ZrAlC2 (P4/mmm) by DFT-LDA -> volume per atom 11.2 A^3/atom
InGaAl2S6 (Cm) by DFT (PBEsol) -> volume per atom 19.9 A^3/atom